Calculated properties

| crystal | case | theory | remark | result |
|---|---|---|---|---|
| aqueous conversion of [Ce(C5H7O2)2(H2O)4]⁺ (square antiprismatic, doublet, ligand bound by 4 carbonyl O) to [Ce(C5H7O2)2(H2O)3]⁺ (capped octahedral, doublet, ligand bound by 4 carbonyl O) | balanced by liquid water; ligand, in any protonation state: acetylacetonate | PBE0-D3(BJ)/SMD//B3LYP-D4 with no outer waters | not checked against measurements | standard Gibbs free energy change at 25 °C 0.4 kJ/mol |
| ZrSSe-on-GaSe heterobilayer in the AbbA BcA stacking, ZrSSe planes Se-Zr-S bottom to top | sites lettered from the bottom, anions in capitals, strained to a common lattice | rev-vdW-DF2 | not checked against measurements; sensitive to the choice of valence shells | vertical distance between the nearest atomic planes of adjacent layers 3.101 angstrom |
| Al2O3/SiO2 on Si(001) | Si atom (bonded to 3 Si at 2.40 to 2.46 Å; 0.0 Å from the defect's centre; 0.2 Å into the Si from the Si/SiO2 interface at the channel's upper face) at a Si dangling bond (backed by three Si) (charge -1; 0.2 Å into the Si from the Si/SiO2 interface at the channel's upper face) in a stack | PBEsol ΔSCF on HSE06 geometries | atoms' shifts narrowly missed their lab check; one small model of the interface; the frozen core made Si's shifts 12% too large in test molecules | Si 2p core-level binding-energy shift ΔE_B from the average peak position inside the pristine silicon -1.05 eV; initial-state Si 2p CLS vs. the mean line of the defect-free Si interior -1.01 eV; core-hole relaxation contribution to the Si 2p photoelectron binding-energy shift, with zero at the mean line inside the defect-free silicon -0.04 eV |
| MoO2I2* → MoOI2* + O* on Mo(321) with 10.8 × 10¹⁴ O atoms/cm² present beforehand | 1.11 nm² cell | rev-vdW-DF2 | this method missed its lab check on clean surfaces' barriers; the layer rearranges into a higher form than its reference, and a lower one may exist; it may split as it lands; the barrier may be far too high, as the path may not begin at the reactant's lowest pose; the saddle has no imaginary mode on a rigid slab | barrier height from the adsorbed reactant to the transition state 1.11 eV |